First-principles data

At the r²SCAN+rVV10 level, UPb₃Li₂Se₆ [C2/m] shows an absolute value of the spin moment μ_S at the U site (SOC included) of 1.86 Bohr magnetons.
At the r²SCAN+U level, PuK₂CsBr₆ [P2₁/c] shows an absolute value of the spin moment μ_S at the Pu site (SOC included) of 4.64 Bohr magnetons and a total spin moment (SOC included) of 4.85 μB per formula unit.